Compound, Space group, System, Functional, Remark, Result
Ru(0001) surface with a 1/4 ML p(2×2) oxygen adlayer in hcp hollow sites, -, "Cl atom (in Cl3Si; bonded to Si; Cl-Si 2.02 Å) of the adsorbed product of the step Si2Cl6 → SiCl3* + SiCl3* (SiCl3 = trichlorosilyl), coverage 0.99 per nm²", r2SCAN ΔSCF on r2SCAN+rVV10 geometries, not checked against measurements; the product may have lower forms, "Cl 2p3/2 binding energy shift relative to Cl bonded to Si in gas-phase Si2Cl6 (work function of the adsorbate-free surface added) -1.05 eV; Cl 2p3/2 BE shift, initial-state part (adsorbate-free surface WF added, reference: Cl bonded to Si in gas-phase Si2Cl6) 0.41 eV; Cl 2p3/2 BE shift due to final-state effects, referenced to Cl bound to Si in Si2Cl6 vapor (WF of the adsorbate-free surface added to the BE) -1.46 eV"
tetragonal SrTiO3, #140, "pair made of an Al substitutional on Ti and H at an interstitial site, charge +1, spin 1/2, about C1 symmetry, nucleus: Al with 6 O at 1.85 to 2.06 Å and 1 H at 2.06 Å, part of the defect, 1.89 Å from the atom with the most spin", HSE06, some of the distortion may be the host's own, e²qQ/h of ²⁷Al 4.74 MHz; EFG asymmetry parameter η 0.51; atomic spin population (Voronoi partitioning) -0.011 electrons; s-projected spin magnetization within the atom's PAW sphere -0.003 electrons; Np↑ − Np↓ in the atom's PAW sphere -0.005 electrons; integrated d spin density inside the atomic PAW sphere -0.003 electrons
reaction Ir(C2H4)2(Cp)* → Ir(C2H4)2* + (Cp)* on Ir(211), -, -, harmonic transition-state theory on RPBE//rev-vdW-DF2, "an adsorbate's ring lies on the surface, and has nearly left its metal; the saddle has no imaginary mode on a rigid slab; it probably has a faster way to split", log₁₀ of the forward rate constant kf (s⁻¹) at 200 °C 12.4; log₁₀ of the forward rate constant kf (s⁻¹) at 300 °C 12.4; log₁₀ of the forward rate constant kf (s⁻¹) at 400 °C 12.4
low quartz (SiO2), -, "pair made of a Ga substitutional on Si and Li at an interstitial site, charge -1, spin 1/2, about C1 symmetry, nucleus: O with 1 Si at 1.57 Å and 1 Ga at 1.85 Å, 1.85 Å from the atom with the most spin", HSE06, this charge is never the stable one, ¹⁷O HFC principal value Aii (lowest in magnitude) -52.1 MHz; ¹⁷O HFC principal value Aii (second largest in magnitude) -52.4 MHz; ¹⁷O principal hyperfine coupling constant (largest in magnitude) -70.0 MHz; core contribution to the ¹⁷O Fermi contact term 3.66 MHz
"shorted TiN/PbZr0.5Ti0.5O3/TiN ferroelectric capacitor (tetragonal P4mm film, all layers (001)-oriented)", -, "16 cation planes thick, ending in (Zr,Ti)O2 below and PbO above, ordered alloy, rock-salt TiN strained to fit the film, abrupt single-domain model, polarized away from the top interface", spin-polarized r2SCAN+rVV10 on geometries relaxed without spin, "the same calculation in HSE06 missed its lab check; the electrode is strained by up to 5.5%; sensitive to spin; carriers spilled into the film in r2SCAN+rVV10, so barriers and fields reflect a pinned band edge, not the interface; electrons in the film probably pin an interface's barrier", n-type SBH (polarization away from the interface) 0.02 eV; electron barrier Φe at the interface with positive bound polarization charge -0.19 eV; Φp (P pointing away from the interface) 2.79 eV; hole barrier height for polarization directed toward the interface 3.00 eV
bixbyite In2O3, #206, "Ca substitutional on In, C2-symmetric In site, charge +1, no free-carrier scattering, 1e20 defects/cm³", HSE06 (partly with r2SCAN force constants) + T-matrix and Boltzmann transport, the same calculation in r2SCAN missed its lab check on dopants that give free carriers; the defect's scattering is probably a little low, relative reduction in κph (300 K) 13 %; additional thermal resistivity at 300 K 12 m K/kW
polar orthorhombic (Pca21) HfO2 with Al on 6.25% of the cation sites and Nb on 6.25% of the cation sites, -, "(001) film at -2% biaxial strain, one quasi-random Hf28Al2Nb2O64 cell, uniform polarization reversal with oxygen crossing the cation planes, through Pbcm", r2SCAN+rVV10, -, V/N_cation at the transition state 31.51 Å^3; calculated VBM–CBM gap (at the transition state) 3.53 eV
amorphous indium gallium zinc oxide with an atomic ratio of In:Ga:Zn = 10:1:1, -, "In atom (bonded to 5 O at 2.04 to 2.19 Å), defect-free, quenched sample 7", r2SCAN, "such values missed their lab check, which had only other elements; a learned potential made the glass", ¹¹⁵In quadrupolar coupling constant C_Q 280 MHz; EFG asymmetry parameter η 0.78
rutile TiO2, -, "Hg substitutional on Ti, charge -1, spin 1/2, about Ci symmetry, nucleus: Ti with 6 O at 1.91 to 1.99 Å, 3.56 Å from the atom with the most spin, mean of 2 alike", r2SCAN on HSE06 geometries, this charge is never the stable one, ⁴⁷Ti quadrupolar coupling constant -13.6 MHz; atomic spin population (Voronoi partitioning) 0.002 electrons
GaN, -, "pair made of an In substitutional on Ga and a Ga self-interstitial, charge +1", r2SCAN, such values missed their lab check, initial-state N 1s core-level shift ΔEB with respect to the perfect crystal for the atom at 3.5 Å from the defect centre 0.28 eV; initial-state N 1s core-level shift ΔEB with respect to the perfect crystal for the atom at 4.6 Å from the defect centre -0.04 eV
the reaction MoO2I2* + BH2* → MoO2I* + BH2I* on Mo(111), -, -, RPBE//rev-vdW-DF2, "a bond is so stretched that an adsorbate may be little more than its pieces; the path's real top is probably higher; only an estimate, as no saddle converged; the top lies below the separated reactants or products", activation energy relative to the separately adsorbed reactants 1.54 eV
added Pt atom in a-W64B20N16, -, "relaxed from the largest voids, mean over sites", RPBE on r2SCAN geometries, not checked against measurements; a learned potential made the glass, solution energy referenced to bulk Pt 0.32 eV
bilayer of GaSe-type In2SeTe (Se-In-In-Te from the bottom) in AbbA BaaB stacking, -, "sites lettered from the bottom, anions in capitals", optB86b-vdW, not checked against measurements; sensitive to the choice of valence shells, interlayer distance between facing atomic planes 3.179 Å
reaction Rh(C2H4)2(Cp)* → Rh(C2H4)2* + (Cp)* on Rh(211) precovered with 1.7 (Cp) per nm², -, 1.78 nm² cell, harmonic transition-state theory on rev-vdW-DF2, "this method missed its lab check on clean surfaces' barriers; the saddle has no imaginary mode on a rigid slab; the search may have missed a lower arrangement of the layer; the saddle is mainly another motion than the bond's breaking; may be too fast, as any rise to the separated fragments isn't counted", "log10(sr) at 300 °C, with sr the reactive sticking coefficient without blocking by the layer 0.0"
"Ir(CH2CHCH2)(CO)3 + N2H4 → Ir(CH2CHCH2)(NH2)2(CO)3 (gas phase, oxidative addition)", -, -, PW6B95-D3(BJ)//ωB97X-D3(BJ), the same calculation in ωB97M-V missed its lab check on activation energies, "enthalpy of activation at 298 K (singlet pathway, from separated reactants) 234.9 kJ mol⁻¹"
H-saturated 4H-SiC(000-1) (one H on each topmost C) after 6.1 HF/nm² of adsorption, -, "reaction HF(g) → HF(surface, split or whole), 0.98 nm² cell", rev-vdW-DF2//r2SCAN+rVV10, "r2SCAN+rVV10 missed its lab check on metals; a rebuilt layer, which a real surface needn't reach; on the hexagonally stacked one of this polytype's two terraces", mean reaction energy between zero coverage and this coverage -1.14 eV; mean energy of reaction for raising the coverage from 4.1 per nm² to this value -1.25 eV